Calculated properties

Formula & Space group & System & Functional & Remark & Result \\
\hline
Si(100)-2×1 with each dimer capped by one NH2 and one H and all NH2 aligned along one side of the row & - & etch step (*Si)2(*SiH)Si(NH2) + HCl(g) → (*Si)2SiCl(NH2) + *SiH2 (HCl breaking the Si-Si dimer bond), 1.18 nm² cell & r2SCAN+rVV10 & - & r(Si–Cl) (newly formed bond, product) 2.11 Å; r(Si–H) (newly formed bond, product) 1.48 Å \\
C2H6(ads) → 2 CH3(ads) on Ru(10-11) & - & - & harmonic transition-state theory on RPBE//rev-vdW-DF2 & only an estimate, as no saddle converged; the reactant is unbound in this method, so this means little & log10 of the rate constant of the forward reaction in s⁻¹ at 200 °C -7.2; log10 of the rate constant of the forward reaction in s⁻¹ at 300 °C -3.6; log10 of the rate constant of the forward reaction in s⁻¹ at 400 °C -1.2 \\
N atom adsorbed on the amorphous InGaZnO4 surface at 6.9 OH/nm² & - & coverage 0.86 per nm² & r2SCAN+rVV10 & one small patch, and a learned potential made the glass; the surface is metastable, as it has a lower form; a bond of the surface opens & surface distortion energy 2.99 eV; interaction energy (E_int) of the distorted fragments, adsorbate and surface -4.75 eV; non-local van der Waals contribution to the adsorption energy -0.08 eV; change in zero-point energy upon adsorption 0.12 eV; highest-frequency harmonic mode of the adsorbate 1083 cm^-1 \\
CuAl2 & No. 140 & V_Cu–Cl complex & PBEsol on rescaled r2SCAN geometries & not checked against measurements & log10 of the vacancy-to-host-atom ratio at which half of the chlorine is trapped at 100 °C -10.1; log10 of the vacancy-to-host-atom ratio at which half of the chlorine is trapped at 400 °C -6.3; log10 of the vacancy-to-host-atom ratio at which half of the chlorine is trapped at 800 °C -4.6 \\
bare wurtzite ZnO(10-10) & - & ordered monolayer of the phosphonic acid C12H27O3P (R-PO(OH)2 → RPO3H* + H*, R = dodecyl, H* on a surface anion), 2.39 molecules per nm², 2 per cell & BEEF-vdW on rev-vdW-DF2 geometries & not checked against measurements & energy of reaction per attached molecule starting from the unfunctionalised substrate and the gas (negative if downhill) -3.67 eV \\
Si dangling bond (backed by two O and one Si) with added H near the interface of SiO2 on Si(110) & - & 1.4 Å into the amorphous SiO2 from interface 1 & HSE06 hybrid DFT & one site in one model & total spin magnetic moment (q = 0) 0.00 μB \\
Cu (111), bare & - & reaction RuO4 → RuO3* + O*, 0.88 nm² cell & optB88-vdW//r2SCAN+rVV10 & r2SCAN+rVV10 missed its lab check on barriers; a higher saddle may lie on the way & surface reaction barrier starting from the adsorbed state 0.80 eV; ETS − E(separated reactants) -1.90 eV \\
gas-phase oxidative addition Ir(MeCp) + CH3OH → IrH(CH3O)(MeCp) & - & - & PBE0-D3(BJ)//ωB97X-D3(BJ) & the same calculation in ωB97M-V missed its lab check on activation energies; strong spin-orbit coupling is left out & activation enthalpy ΔH‡ at 298 K for the singlet pathway from isolated reactants -70.5 kJ mol⁻¹ \\
free-standing (100) slab of nonpolar orthorhombic (Pbcn) ZrO2 with 8 cation layers & - & indexed on a 5.0 × 5.6 × 5.2 Å cell, bare & PBEsol on r2SCAN+rVV10 geometries & not checked against measurements; the Pbcn crystal isn't quite a minimum; it may have no barrier to the lower form; only metastable & γ_surf (mean of both faces) 1.76 J/m2; ΔE vs. bulk monoclinic (P21/c) 559.5 meV per cation; absolute vacuum-level difference between the two surfaces 0.00 eV \\
β-Si3N4(0001) (6.0 NH2/nm², 6.0 NH/nm²) & - & surface N atom (bonded to 3 H and Si; donating an H bond to N, donating an H bond to O, donating an H bond to S; level with the adsorbate-free surface's top heavy atom) beside reacted MeSO3H (split into CH3O3S (with no bond to the surface) and H (on N)), coverage 0.67 per nm² & r2SCAN on r2SCAN+rVV10 geometries & other products may be lower & net Bader charge of the nitrogen atom in the ground state -1.54 e; final-state partial charge on N from Bader analysis, including the charge of the core hole -1.42 e \\
elementary step CH2OH* + * → HCHO* + H* on Ir(111) & - & - & harmonic transition-state theory on rev-vdW-DF2 & this method missed its lab check on barriers & log10 of the rate constant of the forward reaction in s⁻¹ at 200 °C 7.2; log10 of the rate constant of the forward reaction in s⁻¹ at 300 °C 8.1; log10 of the rate constant of the forward reaction in s⁻¹ at 400 °C 8.8; 300 °C reverse rate constant per site at unit coverages, log10(k/s⁻¹) 7.3 \\
decomposition of adsorbed NH3 to adsorbed NH2 and adsorbed H on the nitrogen-terminated (10-11) face of ε-TaN & - & - & harmonic transition-state theory on r2SCAN+rVV10//rev-vdW-DF2 & the same calculation in rev-vdW-DF2 missed its lab check on barriers & log10 of the rate constant of the forward reaction in s⁻¹ at 200 °C 4.9; log10 of the rate constant of the forward reaction in s⁻¹ at 300 °C 6.1; log10 of the rate constant of the forward reaction in s⁻¹ at 400 °C 7.0; 300 °C reverse rate constant per site at unit coverages, log10(k/s⁻¹) -5.3; log10 of the reaction probability per incident gas molecule at 300 °C 0.0 \\
gaseous SiF3CH3 & - & 10 Pa in 100 Pa of N2 & unimolecular rate theory on r2SCAN-D4//PBE0-D3(BJ) & the same calculation in ωB97M-V missed its lab check on main-group rates & decadic logarithm of the maximum total rate coefficient for single-step unimolecular decomposition in s⁻¹ at 100 °C -37.2; decadic logarithm of the maximum total rate coefficient for single-step unimolecular decomposition in s⁻¹ at 200 °C -25.4; decadic logarithm of the maximum total rate coefficient for single-step unimolecular decomposition in s⁻¹ at 300 °C -17.8; decadic logarithm of the maximum total rate coefficient for single-step unimolecular decomposition in s⁻¹ at 400 °C -12.4; temperature giving an upper bound of 0.01 s⁻¹ on the total first-order rate constant for one-step unimolecular decomposition 780 °C \\
gaseous InMe2(OPh) & - & name: dimethyl(phenoxo)indium & ωB97X-D3(BJ) & - & ZPE correction 4.536 eV \\
gas-phase DEA reaction SiHClBr2 + e⁻ → SiHBr2⁻ + Cl & - & - & PBE0-D3(BJ)//ωB97X-D3(BJ) & not checked against measurements & reaction threshold energy from thermochemistry at 0 K 2.06 eV \\
elementary step AlF3* + * → AlF2* + F* on W(110) & - & - & RPBE//rev-vdW-DF2 & - & activation energy from the adsorbed reactant 0.63 eV; transition-state energy referenced to the vapour-phase reactant -0.68 eV \\